A15 Nb3Al [Pm-3n, cubic] by r2SCAN+D3 → spin moment of Nb 0.00 μB
lacunar spinel GaNb4S8 by MS2 → spin moment of Nb 0.00 μB